According to PBE, Al₃As₂Sb (space group P3m1) has a bulk modulus of 59 GPa. According to r²SCAN+D3(BJ), Bi₂Sb₂Se₃Te₂S (space group Pm) (remark: doubtful: the gap is so narrow that the bands may be inverted) has a me* of 0.38 m_0. At the PBEsol level, the (110) HgTe surface (space group F4̄3m) (film thickness 11.5 Å) shows an IP of 4.9 eV. Experimentally, HgTe (F-43m) has an ionisation energy of 5.5 eV (photoelectric threshold). According to r²SCAN+rVV10, a tungsten dopant on a niobium site (site 1 of 2) in NaLiNb₂O₆ (space group R3) (substituted fraction x = 1/8) (remark: doubtful: it includes the strain energy of another functional's geometry) has an energy of substitution of 2.5 eV.